Calculated properties

Calculations on 4H-SiC:Sn (P63mc, [Sn] = 3.0×10²¹ cm⁻³, 6.25% of C sites) (ordered neutral h-site dopants, 4 Si neighbors, undoped-host lattice (r2SCAN), site sym. 3m, w/o SOC) with HSE06 on r²SCAN geometries (remark: not checked against measurements; another form is close in energy, and other methods may prefer it; the doped cell is a semimetal) yield a calculated mean energy of the lowest impurity band in the gap (above the valence band edge) of 0.09 eV, a calculated bottom of the lowest impurity band in the gap (above the valence band edge) of -0.27 eV, a calculated top of the lowest impurity band in the gap (above the valence band edge) of 0.44 eV, a filling of the lowest impurity band in the gap of 100 %, a share on Sn of the lowest impurity band in the gap of 19 % and a share on Sn's neighbors of the lowest impurity band in the gap of 24 %.
Calculations on 4H-SiC:Te (P63mc, [Te] = 3.0×10²¹ cm⁻³, 6.25% of C sites) (ordered neutral h-site dopants, 4 Si neighbors, undoped-host lattice (r2SCAN), site sym. 3m, w/o SOC) with DFT (r2SCAN) (remark: not checked against measurements; another form is close in energy, and other methods may prefer it; the valence band edge is ill-defined) yield a calculated mean energy of the lowest impurity band in the gap (above the valence band edge) of 0.30 eV, a calculated bottom of the lowest impurity band in the gap (above the valence band edge) of -0.69 eV, a calculated top of the lowest impurity band in the gap (above the valence band edge) of 1.09 eV, a filling of the lowest impurity band in the gap of 100 %, a share on Te of the lowest impurity band in the gap of 37 % and a share on Te's neighbors of the lowest impurity band in the gap of 18 %.